Calculated properties

am-InGaZnO$_4$, O atom (bonded to 3 In and 2 Ga; 3.87 Å from the defect) at interstitial H (charge +1; as a hydroxyl; nearest metals In at 2.5 Å, Ga at 2.6 Å, Ga at 2.7 Å, Zn at 2.7 Å and In at 3.0 Å) by LAK on r2SCAN geometries (remark: such values missed their lab check; a learned potential made the glass; the sign means little, as η is near 1) -> quadrupole coupling C_Q of ¹⁷O -2.24 MHz